crystal, space group, system, method, remark, calculated E_gap [eV], experiment
Hf4Au4InGa3, P-43m, at 4 GPa, HSE, -, 0.77, -
TaNb3V2C3, P3m1, -, OFR2, -, 0.00, -
AgCuZn2, P4/mmm, -, r²SCAN, -, 0.00, -
GaAlB2N4, R3m, ε_biax = +0.5% in the (0001) plane, DSH, -, 4.86, -
SrAlGaPo4, I222, -, rev-vdW-DF2, doubtful: the gap is so narrow that the bands may be crossed or inverted, 0.04, -
Ag3Sb11, Cm, -, HSE, -, 0.92, -
NiPdZn2As2, P-4m2, [100] axis strained uniaxially by -1.5%, HSE12s, -, 0.00, -
MgGeSe2, R-3m, -, GGA-PBEsol, -, 0.70, -
Sc3ZnIn2, P4/mmm, -, r2SCAN+D3(BJ)+SOC, -, 0.00, -
CaZrO3, R-3, -, PBEsol+U, -, 4.75, -
ScCu3, P63/mmc, -, HSE, -, 0.00, -
ZnO, I4cm, -, DD-r2SCANH, -, 3.23, ZnO (P63mc): band gap = 3.2 eV (300 K)
FeCoGe4, Cmmm, -, GGA-PBEsol, -, 0.00, -
ZrAu3, P63/mmc, -, r2SCAN-L, -, 0.00, -
Cd3ZnSeTe3, R3m, ε_biax = -1.5% in the (10-10) plane, r2SCAN+D3(BJ)-ATM, -, 0.90, -
NdInOSe2, P4/nmm, at 1.5 GPa, PBEsol+SOC, -, 0.00, -